strontium lead bismuth oxide (SrPbBi4O8) (Cm, #8) by r2SCAN+D3(BJ) → mean bond length between the Pb site and its 7 nearest neighbours 2.661 Å